Computed values

WNb2HfN4 (Pmm2) was studied in PET-MAD-S 1.6 (machine-learned potential), where its mean atomic volume equals 10.7 Å³ per atom.
Ge2SiC (Cm) was studied in DFT (PBEsol), where its mean atomic volume equals 16.0 Å³ per atom.
Within SevenNet-l3i5 (machine-learned potential), VNbAs2Cl2 (P2/m) is found to have a mean atomic volume of 19.8 Å³ per atom.
Within GFN1-xTB (tight binding), Ti3CN2 (Immm) (-2.4% biaxial strain in the (001) plane) is found to have a mean atomic volume of 9.2 Å³ per atom.